First-principles data

Calculations on orthorhombic Zr-Au compound ZrAu (Cmcm) with PBEsol yield a volume per atom of 19.7 Å³ per atom.
Calculations on orthorhombic Mo-Ru compound MoRu₇ (Cmm2) with r2SCAN yield a volume per atom of 13.7 Å³ per atom.